Calculated properties

Task: estimate the HSE06 result for Rb2W4O13 (space group P1).
Answer: calculated smallest direct gap 3.62 eV and calculated band gap with SOC 3.15 eV

Q: What does r²SCAN, for the best-conducting or the mean polarisation give for HfP2 (space group Pnma)?
A: The energy of the lowest-lying plasmon mode for the most conducting or the mean polarization is 20.38 eV.

Q: What does optB86b-vdW give for BaTeO3 (space group R3m)?
A: The magnetic moment is 0.00 μB per atom.

Task: estimate the PET-MAD, in a cluster expansion on structures that the potential relaxed and DFT didn't result for Hf3IrAu2Al3 (space group P-62m) (pair: Au Ir) (remark: or higher).
Answer: complete disordering temperature (MLIP-based cluster expansion) 4000 K

Q: What does DD-r²SCANH with spin-orbit coupling give for matlockite-type BiOI?
A: The calculated energy gap is 2.21 eV.
Measurements on it find a band gap of 1.7 eV (matlockite, indirect, approximate value).

Task: estimate the r2SCAN result for Mg4BeSi10O25 (space group Ccc2).
Answer: crystal density 2.36 g cm⁻³, formation energy ΔE_cp relative to the most competing phases 42 meV atom⁻¹ and crystal binding energy relative to isolated atoms 6.21 eV per atom

Q: What does r2SCAN give for K2Ag3Cl (space group P321)?
A: The lowest of the three principal plasma energies is 0.74 eV, the solar absorption efficiency of a flat surface is 36 %, the plasmonic FOM (−Re ε/Im ε) at 633 nm is 1.64, the reflectance R at λ = 633 nm is 71 % and the daylight transmittance at a film thickness of 10 nm is 86 %.

Q: What does rev-vdW-DF2 give for Li2MgF4 (space group Cmmm)?
A: The V/N is 10.4 A^3/atom.